Simulation summary

compound; symmetry; case; method; remark; result
Si; -; N-H pair (N_Si–Hᵢ), 0 charge state, C_3v configuration; RPBE at r²SCAN's lattice; -; "H-Si bond distance at the defect in the 64-site cell with one k-point 1.482 Å; mean N–Si distance over 3 neighbors of the defect N atom in a 64-site cell with one k-point 1.854 Å"
amorphous In-Ga-Zn-O (In:Ga:Zn = 10:1:1); -; O atom (neighbours In at 2.15 Å (which has 6 O), In at 2.17 Å (5 O), In at 2.26 Å (6 O), In at 2.42 Å (6 O)), defect-free quenched configuration #3, spectral broadening 1 eV, measured ZnO peak used as the energy calibration standard; r²SCAN with a full core hole; "not checked against measurements; a learned potential made the glass"; "σ_peak (O K-edge absorption, 1st of 4 peaks) 0.95 Mb; cross section at the 2nd of 4 maxima in the O K-edge NEXAFS 0.90 Mb; O K-edge NEXAFS cross section at the 3rd of 4 maxima 0.48 Mb; O K-edge XAS intensity at the top of peak 4 of 4 (as a cross section) 0.26 Mb"
polar orthorhombic (Pca21) Hf0.5Zr0.5O2 with Lu on 12.5% of the cation sites and Ta on 12.5% of the cation sites; -; stress-free, one quasi-random Hf12Zr12Lu4Ta4O64 cell, uniform polarization reversal with oxygen crossing the cation planes, through Pbcm; DFT-LDA; not checked against measurements; "ferroelectric switching barrier 144.2 meV per formula unit; E_reversed − E_initial (dopants fixed in place) -0.5 meV per formula unit; half of the polarisation reversal 2P_s along the c-axis 66.5 μC/cm2"
three-N-backed Al dangling-bond trap near Si₃N₄ on polar-face Al₀.₂₅Ga₀.₇₅N; -; 0.7 Å inside Al₀.₂₅Ga₀.₇₅N from interface 1, where its (0001) metal face meets Si₃N₄; r2SCAN meta-GGA; "one site in one model; shallow levels aren't counted"; "equilibrium charge state with E_F = E_VBM of Al₀.₂₅Ga₀.₇₅N 1 e; stable charge q at the Al₀.₂₅Ga₀.₇₅N conduction-band edge Fermi level position 0.00 e"
reaction between adsorbed Al(N(CH₃)₂)3 and adsorbed TiBr₄ yielding Al(N(CH₃)₂)3Br and TiBr₃ adsorbates on aluminum-terminated Al₃Ti(110); -; -; optB88-vdW//rev-vdW-DF2; "this method puts whole depositions too far uphill; the program warned about an electronic state"; reaction energy at infinite separation of the adsorbed species 0.37 eV
gas-phase reaction GaMeF2 → GaF2 + Me; -; -; CCSD(T)//PBE0-D3(BJ); not checked against measurements; DH_298 (bond dissociation enthalpy) 331.5 kJ mol⁻¹
reaction Al(CH3)(Cp)* → Al(CH3)* + (Cp)* on Al/Sc-terminated Al3Sc(111); -; -; optB88-vdW//rev-vdW-DF2; the same calculation in rev-vdW-DF2 missed its lab check; transition-state energy relative to the adsorbed reactant 0.17 eV
gas-phase reaction Ir(allyl)(CO)2 + H2 → IrH(CO)2 + propene; -; -; r²SCAN-D4//PBE0-D3(BJ); not checked against measurements; reaction enthalpy at 298 K 127.8 kJ mol⁻¹
SiH₃SiH₂ adsorbed on the Mo(110) surface precovered with 2.9 × 10^14 (CH₃)₃CN/cm²; -; simulation cell of 1.75 nm² in the surface plane; optB88-vdW//rev-vdW-DF2; "the same calculation in rev-vdW-DF2 missed its lab check on clean surfaces; an adsorbed state may be short-lived"; ΔE_form (ref. SiH₄(g) and H₂(g)) -2.03 eV
GaN; -; Ge-H pair (Ge_Ga–Hᵢ), charge state 0, Cs symmetry; RPBE at r²SCAN's lattice; -; H–Ge bond length at the defect 1.672 Å
gaseous Al(allyl)2; -; name: bis(allyl)aluminium; PBE0-D3(BJ)//ωB97X-D3(BJ); not checked against measurements; "vertical ionization potential 6.71 eV; AIE 5.88 eV; vertical electron affinity (VEA) 0.84 eV; adiabatic electron affinity 1.18 eV; anion vertical detachment energy 1.48 eV"
hydroxylated bixbyite In₂O₃(111) substrate with 3.4 × 10¹⁴ bridging OH groups/cm²; -; "C atom (in C2H5S; bonded to 2 H, C and S) of the adsorbed product of the step OH* + EtSH → SEt* + H2O, coverage = 0.56/nm2"; HSE06 ΔSCF on r²SCAN+rVV10 geometries; "its lab check passed, but had no case like this; the product may have lower forms"; C 1s BE (vs. E_vac of the adsorbate-free surface, one-point calibration to experiment) 289.65 eV
gas-phase proton-transfer reaction Zn(CH₃)₂ + CH₃OH → Zn(CH₃O)(CH₃) + CH₄; -; -; ωB97X-D3(BJ); -; "Zn-O distance (new bond, first product) 1.78 Å; Mayer bond order of the new Zn-O bond in the first product 0.89; Hirshfeld charge of Zn in the first product 0.55 e; H-C bond length in the second product (bond formed by the reaction) 1.10 Å; H-C Mayer BO (bond formed, product 2) 1.00"
OH-terminated amorphous HfO₂ (6.7 OH nm⁻²); -; "reaction O-H* + HfCp2Me2 → O-Hf(C5H5)Me2* + CpH (HfCp2Me2 = bis(cyclopentadienyl)dimethylhafnium) at a full inhibitor layer of (dimethylamino)trimethylsilane (bound by SiMe3(NMe2) + H* → SiC3H9* + C2H7N; 2.5 per nm²), less one molecule per cell,, lateral cell area: 1.19 nm²"; optB88-vdW//r²SCAN+rVV10; "not checked against measurements; one patch of a glass that a learned potential made"; "reaction energy to the adsorbed products, relative to the separated reactants -1.40 eV; energy of the separated products relative to the separated reactants -0.87 eV"
F_i in a melt-quenched a-InGaZnO₄ model, dT/dt = -270 K/ps during the quench; -; fluoride site in the -1 state, cation–F distances 1.99 Å (Zn), 2.09 Å (In), 2.36 Å (Zn), E_F at the CB edge, vs. ½F₂; HSE06 (relaxed in HSE06); "a learned potential made the glass; not checked against measurements; one site in one model"; formation energy at charge -1 -3.17 eV
encounter complex of Pt(CH₃)₂ and H₂O en route to the oxidative-addition product PtH(CH₃)₂(OH) in the gas phase; -; spin multiplicity 1; ωB97M-V//ωB97X-D3(BJ); not checked against measurements; H − H(separated reactants) at 298 K -54.0 kJ mol⁻¹
the sublimation 1/2 Al2(C6H14NO)2(Me)4(s) → AlC8H20NO(g) (C6H14NO has SMILES CNCC(C)(C)C[O-]); -; molecular crystal, space group P21/c, 2 formula units per primitive cell; r²SCAN-D4//rev-vdW-DF2; the same calculation in rev-vdW-DF2 missed its lab check on differences between like compounds; "energy of sublimation in the static-lattice approximation 129.4 kJ mol⁻¹; approximate solid-to-gas enthalpy change at 298 K (static energy change − 2RT) 124.4 kJ mol⁻¹"
a-InZnO (In:Zn = 1:1); -; "Zn atom (bonded to 4 O; 3.70 Å from the defect) at interstitial H (charge +1; as a hydroxyl; nearest metals Zn at 2.5 Å, Zn at 2.6 Å, Zn at 2.6 Å, Zn at 2.7 Å and Zn at 2.7 Å)"; LAK on r²SCAN geometries; "such values missed their lab check; a learned potential made the glass; the structure isn't a minimum in HSE06; includes a lasting rearrangement of the glass"; ⁶⁷Zn C_Q -31.9 MHz
β-ZrF4(100) with one added ZrF4 unit; -; reaction Zr* + F* + HCl(g) → ZrCl* + HF(g) at the added Zr atom (originally bonded to 6 F), 1.54 nm² cell; RPBE//r²SCAN+rVV10; not checked against measurements; ΔE of ligand uptake 0.36 eV
bare W(100); -; one impact of a neutral 25 eV He atom, incident along the normal, on a line that passes 1.87 Å from W at the top and 0.60 Å from W 1.5 Å below the top, slab at 0 K; r²SCAN molecular dynamics; one trajectory, not a mean; "d_max(He) below the top atom of the target (negative above it) 0.82 Å; r_min(projectile–W) over the trajectory 1.09 Å; maximum recoil energy E_r,max of W slab atoms 1.01 eV"
CHCHCCH* dissociation into CHCHC* and CH* on Rh(111); -; -; RPBE//rev-vdW-DF2; not checked against measurements; reaction energy at infinite separation of the adsorbed species -0.09 eV
La-doped polar orthorhombic ZrO₂ (Pca2₁) with La on 6.25% of cation sites and charge-compensating vacancies on 1.56% of O sites; -; zero stress, one Zr₃₀La₂O₆₃ special quasirandom structure (SQS); DFT (PBEsol); not checked against measurements; computed band gap E_g (counting any defect levels) 3.40 eV
AlN(10-10), with one NH2 on each top Al and one H on each top N; -; band of the symmetric N-H stretch of weakly hydrogen-bonded NH2 bonded to Al (3 modes per cell) at the reacting site after the step N-H* + HfCl4 → N-HfCl3* + HCl, 0.9 nm² cell; DFT (PBEsol); "not checked against measurements; the product may have lower forms; rough, from few k-points"; infrared intensity per cell, sum of the two in-plane polarizations 170 km/mol
hexagonal La2O3; P-3m1; C migration by the vacancy mechanism, path: the lowest for long-range travel within one plane, on O's site, paired with a vacancy of O, charge 0; r2SCAN meta-GGA; not checked against measurements; migration energy ΔE_m 0.93 eV
amorphous In-Ga-Zn-O (In:Ga:Zn = 5:1:6); -; "Zn atom (bonded to 4 O; 3.97 Å from the defect) at an O vacancy holding one H (charge -1; as H on metal; the missing O was bonded to 2 In and 2 Zn; nearest metals Zn at 1.8 Å, In at 2.0 Å, Zn at 2.3 Å, In at 2.7 Å and In at 3.7 Å)"; HSE06 on r²SCAN geometries; "such values missed their lab check; a learned potential made the glass; it may ionize in a larger cell; metals trap two of the electrons, and in HSE06 such forms are almost never as stable as charge +1"; ⁶⁷Zn C_Q -23.7 MHz
Ru(0001)-(2×2) with 0.25 ML of O in hcp sites; -; "C atom (in C2H6N; bonded to 3 H and N; C-N 1.47 Å) of the adsorbed product of the step SiMe3(NMe2) → SiMe3* + NMe2*, coverage = 0.99/nm2"; r²SCAN on r²SCAN+rVV10 geometries; the product may have lower forms; "atoms-in-molecules (AIM) charge on C in the ground state 0.29 e; final-state Bader charge of C, including the core-hole charge -0.79 e; change in adsorbate Bader electron population from the ground state to the core-hole state (overestimates electron transfer) 0.50"
α-quartz SiO₂(0001) with 9.7 Q2 silanols (OH groups) per nm²; -; etch step (*O)2SiF2 + H2O(g) → (*O)SiF2(OH) + *OH (H2O breaking the Si-O back bond), lateral cell area of 1.44 nm²; transition-state theory on ωB97M-V//r²SCAN+rVV10; r2SCAN+rVV10 missed its lab check on barriers; "log10 of the rate per empty site in s⁻¹ for gas-phase reactant at 1 Torr crossing the barrier at 250 °C -5.8; log10 of the rate per empty site in s⁻¹ for gas-phase reactant at 1 Torr crossing the barrier at 600 °C -2.7; base-10 logarithm of the forward rate constant in s⁻¹ at 25 °C, with the adsorbed state as the initial state -11.9; base-10 logarithm of the forward rate constant in s⁻¹ at 250 °C, with the adsorbed state as the initial state -1.9; base-10 logarithm of the forward rate constant in s⁻¹ at 600 °C, with the adsorbed state as the initial state 3.4"
V_O with added N near the a-Al₂O₃/a-InGaZn₄O₇ interface; -; 6.4 Å from interface 1 on the amorphous InGaZn₄O₇ side; HSE06 hybrid DFT; one site in one model; "net spin moment, q = +2 1 μ_B; d_min of the N atom (bond to O, q = +2) 1.357 Å; q_IAO(N), charge state +2 -0.35 e; peak single-atom spin from Hirshfeld population analysis, on N, in the +2 charge state 0.65 μ_B"
an O vacancy near the interface of amorphous Al2O3 on amorphous InGaZnO4; -; 4.2 Å into the amorphous Al2O3 from interface 2, at a site bonded to 3 Al; HSE06 hybrid DFT; "one site in one model; one charge is only metastable; not converged with the cell's size; a lower structure may be missing; this method missed its lab check"; "(+2/+1) charge transition level above the a-InGaZnO₄ VBM 5.47 eV; separation between the amorphous InGaZnO₄ conduction-band edge and the +2/+1 trap level, E_C − E_t -2.85 eV; (+2/+1) charge transition level above the a-Al₂O₃ VBM 5.20 eV; separation between the amorphous Al₂O₃ conduction-band edge and the +2/+1 trap level, E_C − E_t 0.24 eV; (+2/0) charge transition level above the a-InGaZnO₄ VBM 4.70 eV; separation between the amorphous InGaZnO₄ conduction-band edge and the +2/0 trap level, E_C − E_t -2.07 eV"
Cu₂O (111) surface, no adsorbates; -; reaction Cu* + AlCl3(g) → [1 Al in Cu's place, with 2 Cl adsorbed]* + CuCl(g) at a top Cu atom (originally bonded to 1 O), lateral cell area of 1.24 nm²; r²SCAN+rVV10; "not checked against measurements; a state may be metastable"; ΔE of the conversion reaction -1.00 eV
ordered Ge₀.₂₅Si₀.₇₅; P4̄m2; Zr-for-Si substitution, ordered alloy, Wyckoff 2g, site coordination 2 Si + 2 Ge, d_avg = 2.38 Å; HSE06 hybrid DFT; -; "shortest Zr–Si separation, defect charge 0 2.54 Å; off-center displacement of Zr (charge state 0) 0.91 Å"
bare Cu(111) slab; -; O atom (bonded to S) of intact adsorbed MeSO3H, coverage = 1.14/nm2; PBEsol ΔSCF on r²SCAN+rVV10 geometries; its lab check passed, but had no case like this; Fermi-referenced O 1s XPS binding energy calibrated to a single measured peak 532.20 eV